DFT results

- SrNiTeO₆ (space group P312, trigonal), (112̄0) surface plane, 10.0 Å film: r²SCAN+rVV10 (remark: doubtful: the cells may be in different spin or electronic states, so their differences needn't come from the stated change) IP 6.31 eV
- In₄AlP₄As (space group I4̄m2, tetragonal), (100) surface plane, 6.2 Å film: optPBE-vdW IP 5.22 eV
- RbAgH2Br4 (space group I222), (010) surface, 8.1 Å film: LDA IP 6.31 eV
- ZrTeSe₄ (space group C2/m, monoclinic), sheet, 2 layers: r²SCAN+D3(BJ) IP 5.71 eV